Simulation summary

| formula | symmetry | theory | remark | enthalpy of mixing ΔH_mix from the Cmcm end members Ti3Sn and Ti3Pb [meV atom⁻¹] |
|---|---|---|---|---|
| Ti12SnPb3 | Imm2 | SOGGA11 | doubtful: it includes the strain energy of another functional's geometry | -0.031 |
| Ti12Sn3Pb | Imm2 | SOGGA11 | doubtful: it includes the strain energy of another functional's geometry | -0.017 |